SevenNet-0 (machine-learned potential) gives SrHfPt (space group P4/nmm) (remark: doubtful: it relaxed to a cell whose proportions differ from the given one's by over 8%) a modulus of rigidity (Hill average) of 12.09 GPa, a Hill Young's modulus EH of 32.94 GPa, an elastic tensor component C11 of 62.96 GPa, an elastic tensor component C12 of 39.00 GPa, an elastic tensor component C13 of 33.06 GPa and an elastic tensor component C33 of 39.58 GPa.
SevenNet-l3i5 (machine-learned potential) predicts that Mn6Sn2CN (space group C2/m) has a modulus of rigidity (Hill average) of 68.04 GPa, a Hill Young's modulus EH of 180.9 GPa, an ω_max(Γ) of the simulation cell of 675.8 cm^-1, an energy of mixing ΔE_mix (reference states: Mn3SnN and Mn3SnC, both in space group Cmcm) of -9.622 meV per atom, a Poisson's ratio (Voigt–Reuss–Hill average) of 0.330 and a polycrystalline longitudinal elastic wave velocity vl of 5.786 km s⁻¹.